Calculated properties

CoIr2 (I4/mmm)
functional: r²SCAN with spin–orbit coupling
magnetic anisotropy constant: 12.2 MJ/m³
magnetic anisotropy energy: 3.0 meV per magnetic atom

BaZnCrF7 (P21/c)
functional: r²SCAN+U
elastic constant (C11): 90.2 GPa
elastic constant (C12): 51.4 GPa
elastic constant (C13): 48.0 GPa
elastic constant (C22): 103 GPa
elastic constant (C23): 44.6 GPa
elastic constant (C33): 123 GPa

CdIn2Se2S2 (C2)
functional: r²SCAN+rVV10 shifted to the HSE06 gap
calculated onset above band gap: 0.07 eV
onset of direct absorption at 10 per μm: 3.21 eV
direct absorption at 589 nm: 0.00 per μm
efficiency of an ideal solar cell 0.5 μm thick by direct absorption: 18.3 %

HfNiB3 (Cmcm)
functional: r2SCAN
nearest neighbours (B–B): 1.78 Å
nearest neighbours (Ni–B): 2.03 Å
nearest neighbours (Hf–B): 2.46 Å

Li4Be3(AsO4)3Cl (P-43n)
functional: r²SCAN with spin–orbit coupling
valence spin splitting: 0.00 meV
conduction spin splitting: 0.00 meV

HfBi (P213)
functional: r2SCAN
states at the Fermi level: 0.42 per eV per atom

RbLiSnCl4 (P2_1/m)
functional: r²SCAN+rVV10
electrons per atom (filled shells, Rb 4p): 6.0
band centre from the valence band top (filled shells, Rb 4p): -9.35 eV
electrons per atom (filled shells, Sn 5s): 1.9
band centre from the valence band top (filled shells, Sn 5s): -4.31 eV
electrons per atom (filled shells, Sn 5p): 1.3
electrons per atom (filled shells, Cl 3p): 5.6

Tl3Sc(PO4)2 (P-3m1)
functional: r2SCAN
electrons per atom (filled shells, P 3p): 1.0
band centre from the valence band top (filled shells, P 3p): -4.97 eV
electrons per atom (filled shells, O 2p): 5.0
band centre from the valence band top (filled shells, O 2p): -2.45 eV

Cs2Sn2Te2Se (C2/m)
functional: r²SCAN+rVV10
electron mass (along b): 1.3 m_e
electron mass (at 12° from the normal to the bc plane): 1.6 m_e
electron mass (at 12° from c): 4.6 m_e

CsMoHP2O9 (P2_1/c)
functional: r2SCAN
elastic constant (C46): 2.0 GPa

LaNi2AsP (P4/nmm)
functional: r2SCAN
quadrupole coupling size (As): 102 MHz
highest NQR line (As): 51.1 MHz
field gradient Vzz (P): 0.70 ×10²¹ V/m²
field gradient's asymmetry (P): 0.00

spinel Y2CdSe4 (Fd-3m)
functional: r²SCAN+rVV10
mean Bader charge (Y): 1.98 e
mean Bader charge (Cd): 0.90 e
mean Bader charge (Se): -1.21 e